{"compound": "Ru growth on Ru(0001) by thermal ALD with Ru(acac)2(CO)2 as the precursor and NH3 followed by H2 as co-reactants", "system": "doses: 10 Pa for 2 s then 100 Pa for 10 s then 100 Pa for 10 s, with 5 s purges, acac: acetylacetonate", "method": "a mean-field microkinetic model on r2SCAN+rVV10//rev-vdW-DF2 (worse than guessing on published processes)", "remark": "this model missed its lab check; the model has no sink for the precursor's carbon, so any that stays limits growth; self-limited growth", "net Ru growth per cycle at 300 °C [atoms/nm²]": 1.4, "net Ru growth per cycle at 400 °C [atoms/nm²]": 1.7}
{"compound": "thermal ALD of RuSi on Ru/Si-terminated CsCl-type RuSi(110) from RuH2(PF3)4, then SiH2I2", "system": "doses: 10 Pa for 2 s then 100 Pa for 10 s, with 5 s purges", "method": "a mean-field microkinetic model on RPBE//rev-vdW-DF2 (worse than guessing on published processes)", "remark": "this model missed its lab check; growth from the precursor alone may be false; some by-products' volatility is assumed; no growth of RuSi; that may be false, as this functional puts deposition too far uphill", "net Ru growth per cycle at 100 °C [atoms/nm²]": 0.00, "net Si growth per cycle at 100 °C [atoms/nm²]": 0.00, "net Ru growth per cycle at 200 °C [atoms/nm²]": 0.00, "net Si growth per cycle at 200 °C [atoms/nm²]": 0.00, "net Ru growth per cycle at 300 °C [atoms/nm²]": 0.00, "net Si growth per cycle at 300 °C [atoms/nm²]": 0.00}